Computed values

Compound & Case & Theory & Remark & Result \\
\hline
H-passivated Si(110) surface with one H bonded to each top-layer Si & band of the bend of SiH bonded to three Si (8 modes per cell) at the reacting site after the step Si-H* + MoO2Cl2 → Si-MoO2Cl* + HCl, 1.3 nm² cell & r²SCAN+rVV10 & the product may have lower forms & intensity-weighted ⟨ν̃_harm⟩ 628 cm^-1; vibrational wavenumber in the harmonic approximation with hydrogen exchanged for deuterium 470 cm^-1 \\
amorphous SiO2 with 4.1 OH per nm² & band of the symmetric C-H stretch of CH3 bonded to O (2 modes per cell) at the reacting site after the step O-H* + SiPh(OMe)3 → O-SiPh(OMe)2* + MeOH, 1.5 nm² cell & PBEsol & such values missed their lab check in r2SCAN+rVV10; one small patch, and a learned potential made the glass; the product may have lower forms & intensity-weighted ⟨ν̃_harm⟩ 2926 cm^-1 \\